[PBEsol] SnGe2SiO8 [Pmmm] (remark: doubtful: it includes the strain energy of another functional's geometry): enthalpy of formation = -1.9 eV/atom
[PBE] PbSn4 [I-4m2] (remark: doubtful: it includes the strain energy of another functional's geometry): enthalpy of formation = 0.1 eV/atom
[r2SCAN] InB3N2P2 [Cm]: enthalpy of formation = -0.1 eV/atom
[LDA] HfZr2N3 [P-3m1] (remark: doubtful: it includes the strain energy of another functional's geometry): enthalpy of formation = -2.2 eV/atom
[PBE] Hf4PtS8Se2 [Cm], 2D sheet, 1 layer thick (remark: doubtful: it includes the strain energy of another functional's geometry): enthalpy of formation = -1.3 eV/atom
[PBEsol] HfTi3N2 [Amm2]: enthalpy of formation = -1.4 eV/atom
[PBEsol] AgMg2GaS4 [Pmn21]: enthalpy of formation = -1.0 eV/atom
[PBEsol] LaPd2Ge2 [I4/mmm]: enthalpy of formation = -0.9 eV/atom
[r2SCAN] ordered Al0.125In0.375Ga0.5Sb [Cm] (remark: doubtful: it includes the strain energy of another functional's geometry): enthalpy of formation = -0.2 eV/atom
[PET-OMAD-S (machine-learned potential)] YSc2AlN4 [Cm]: enthalpy of formation = -1.7 eV/atom
[PBEsol] ordered ScTaAl0.5Ga1.5Si2 [C2] (remark: doubtful: it includes the strain energy of another functional's geometry): enthalpy of formation = -0.3 eV/atom
[PBE+D3(BJ)] CdZnSnO4 [Pmc21] (remark: doubtful: it relaxed to a cell whose proportions differ from the given one's by over 8%): enthalpy of formation = -1.4 eV/atom
[optB88-vdW] MnP-type ZrTe [Pnma] (remark: doubtful: it includes the strain energy of another functional's geometry): enthalpy of formation = -0.9 eV/atom
[r2SCAN] TiNbO4 [P-421m] (remark: doubtful: it includes the strain energy of another functional's geometry): enthalpy of formation = -3.0 eV/atom
[PET-OMat-S (machine-learned potential)] TiSSe [P63mc], 2D sheet, 1 layer thick (remark: doubtful: it includes the strain energy of another functional's geometry): enthalpy of formation = -1.2 eV/atom
[PBEsol] NiCoB2 [P21/m]: enthalpy of formation = -0.4 eV/atom
[LDA] Y2Sc2InN5 [R-3m] (remark: doubtful: it includes the strain energy of another functional's geometry): enthalpy of formation = -1.8 eV/atom
[MACE-MPA-0 (machine-learned potential)] LuScTaNbO8 [P2]: enthalpy of formation = -3.3 eV/atom
[PBE+D3(BJ)] Mg3CuCl8 [P2/m]: enthalpy of formation = -1.6 eV/atom
[revPBE] AgGaO2 [P3m1] (remark: doubtful: it includes the strain energy of another functional's geometry): enthalpy of formation = -0.8 eV/atom
[PET-MAD-S 1.6 (machine-learned potential)] ordered Si0.5Ge0.5 [Pm]: enthalpy of formation = 0.0 eV/atom
[LDA] HfSeTe [P3m1], sheet, 1 layer (remark: doubtful: it includes the strain energy of another functional's geometry): enthalpy of formation = -1.0 eV/atom
[rev-vdW-DF2] HfNbS4 [P2/m]: enthalpy of formation = -1.5 eV/atom
[rSCAN] ordered Sn0.5Ge0.5Bi2Te4 [Cm] (remark: doubtful: it includes the strain energy of another functional's geometry): enthalpy of formation = -0.2 eV/atom